DFT results

[PBEsol ΔSCF on r2SCAN+rVV10 geometries] bixbyite (Ia-3) Y2O3 with a hydroxylated (111) face carrying bridging OH at an areal density of 3.1 nm⁻², surface Y atom (bonded to 6 O, and to O of the adsorbate; 1.2 Å below the adsorbate-free surface's top heavy atom) beside reacted MoO2Cl2 (split into ClMoO2 (on O and Y) and Cl (on Y)), areal coverage of 0.52 per square nanometer (remark: its lab check passed, but had no case like this; other products may be lower; less sure for a transition metal in a compound): core-level Y 3d5/2 binding-energy shift (relative to the substrate's own line) = 0.36 eV